DFT results

We ran r²SCAN+rVV10 on the (120) surface of HgN3 (space group P21/c) and found that its surface energy is 0.3 J/m².